With r2SCAN0, we obtain for Mg3Hg3Se4Te2 in P3m1 (pressurized to 2 GPa) a calculated direct gap Eg,dir of 1.278 eV. Calculations on Al4P3Sb in P-4m2 with HSE06 hybrid DFT yield a calculated direct gap Eg,dir of 1.499 eV. With vdW-DF2, we obtain for C18Br6 in Fdd2 (at 3 GPa) a calculated direct gap Eg,dir of 1.418 eV. With GW (G0W0@HSE06), we obtain for Ti2SnPtS8 in P3m1 a calculated direct gap Eg,dir of 1.459 eV. Calculations on calcium hafnium manganese oxide (Ca3HfMn2O9) in P-3m1 (with the lattice vectors of Sr3HfMn2O9) with SCAN0 yield a calculated direct gap Eg,dir of 4.400 eV and a maximum site-projected spin moment of 2.870 μB. Calculations on Ga6AlN3As4 in Imm2 ([010], [001] shear strain component = +2.25%) with HSE06 hybrid DFT yield a calculated direct gap Eg,dir of 0.418 eV. Calculations on C2H6Cl5SeTa in Cmc21 (+2% biaxial strain in the (001) plane) with rVV10 yield a calculated direct gap Eg,dir of 2.135 eV. With HSE06 hybrid DFT, we obtain for tungsten molybdenum telluride (WMoTe4) in Amm2 a calculated direct gap Eg,dir of 1.472 eV. Calculations on C8H8OS2 in P-1 ((001) plane strained biaxially by +0.5%) with GW (G0W0@r2SCAN) yield a calculated direct gap Eg,dir of 4.081 eV. With DFT (PBEsol), we obtain for lead tin oxide (PbSn4O9) in C2 a calculated direct gap Eg,dir of 2.493 eV. With WC, we obtain for Pb4STe3 in P4/mmm (+2% [001] uniaxial strain, lateral dimensions fixed) a calculated direct gap Eg,dir of 0.203 eV. With HSE06+D3(BJ), we obtain for C17H22B10 in P-1 (at 1 GPa) a calculated direct gap Eg,dir of 2.763 eV and a directionally averaged hole effective mass (harmonic mean) of 3.442 mₑ. With DFT-LDA, we obtain for B2PAs in P3m1 (-2.4% biaxial strain in the (0001) plane) a calculated direct gap Eg,dir of 2.359 eV. With HSE06 hybrid DFT, we obtain for HP2-silicon disulfide a calculated direct gap Eg,dir of 3.899 eV. With DD-RSH-CAM, we obtain for CsCuF6 in R-3 (+1% biaxial strain in the (10-10) plane) a calculated direct gap Eg,dir of 6.208 eV. Calculations on Sc6AsN5 in P31m with HSE06 hybrid DFT yield a calculated direct gap Eg,dir of 2.764 eV and a directionally averaged hole effective mass (harmonic mean) of 0.812 mₑ. With HSEsol, we obtain for In5AlP4As2 in P3m1 ((11-20) plane strained biaxially by +1%) a calculated direct gap Eg,dir of 0.797 eV. Calculations on AgCdPS4 in I-4 (with the lattice vectors of NaCdPS4) with HSE06 hybrid DFT yield a calculated direct gap Eg,dir of 3.248 eV. Calculations on In3Ga3Sb5As in Pm with HSEsol yield a calculated direct gap Eg,dir of 0.320 eV. With HSE06 hybrid DFT, we obtain for CsRbK2Sr4Bi4 in I4mm ((001) plane strained biaxially by +0.8%) a calculated direct gap Eg,dir of 1.260 eV, a directionally averaged hole effective mass (harmonic mean) of 0.807 mₑ and a median optical excitation energy of 3.419 eV. Calculations on Mg3P2O8 in Cmce ((001) plane strained biaxially by -1%) with SG4 yield a calculated direct gap Eg,dir of 5.567 eV. Calculations on magnesium mercury zinc telluride (Mg2HgZnTe4) in R3m with r2SCANh yield a calculated direct gap Eg,dir of 1.625 eV. Calculations on lithium yttrium titanium oxide (LiYTi2O6) in R3 with HSE06 hybrid DFT yield a calculated direct gap Eg,dir of 4.873 eV. Calculations on Rb2SiH6 in Fm-3m with HSE06 hybrid DFT yield a calculated direct gap Eg,dir of 3.567 eV and a directionally averaged hole effective mass (harmonic mean) of 1.419 mₑ. Calculations on Cd3Hg4SSe6 in Cm with CAM-B3LYP yield a calculated direct gap Eg,dir of 2.769 eV. With r2SCAN+D3(BJ), we obtain for C10H8N2 in P21/c (+1% uniaxial strain along [001]) a calculated direct gap Eg,dir of 3.344 eV. Calculations on Ag2CaSnO4 in P2/m (on the lattice of K2CaSnO4) with HSE06 hybrid DFT yield a calculated direct gap Eg,dir of 1.207 eV. With HSE06 hybrid DFT, we obtain for Zn2PN3 in Cmce a calculated direct gap Eg,dir of 3.042 eV and a median optical excitation energy of 8.909 eV. Calculations on C4H8I4Sn in P-42_1c (pressurized to 4.5 GPa) with r2SCAN+D3(BJ) yield a calculated direct gap Eg,dir of 3.150 eV. With r2SCAN+D3(BJ), we obtain for As4Se5 in P2_1/m a calculated direct gap Eg,dir of 1.603 eV. With HSE06 hybrid DFT, we obtain for indium gallium aluminum arsenide (In3GaAl2As6) in Cm ((001) plane strained biaxially by +1.2%) a calculated direct gap Eg,dir of 1.111 eV, a median optical excitation energy of 4.671 eV, a ΔE vs. the undeformed cell of 2.438 meV per atom and an avg. in-plane stress (+ = tension) of 1.373 GPa. With AM05+U, we obtain for Cd5HgS3Te3 in Cm a calculated direct gap Eg,dir of 0.244 eV.